Computed values

adsorbed layer of C atoms on Rh(211), 1.07 nm² of surface per periodic cell; rev-vdW-DF2; work function of the adsorbate-covered surface at 0.9 per nm² 5.18 eV; average QTAIM (Bader) charge per adsorbate at 0.9 nm⁻² -0.52 e; work function of the adsorbate-covered surface at 3.7 per nm² 5.23 eV; average QTAIM (Bader) charge per adsorbate at 3.7 nm⁻² -0.51 e
amorphous Si2N2O, reaction Si-O + HBr → Si-Br + H-O of one molecule with one Si-O bond, at one 1.63 Å bond picked for a low transition state and for a low product, with the attacked Si bonded to 3 O and 1 N, and the leaving O to 2 Si at an angle of 120° to the bond; r²SCAN on r²SCAN+rVV10 geometries (remark: not checked against measurements; a learned potential made the glass); E(pre-reaction complex) − E(empty glass) − E(free molecule) 0.69 eV